Cd₂Pb₃S₅ in C2/m, No. 12 by SevenNet-l3i5 (machine-learned potential) -> formation energy -0.52 eV/atom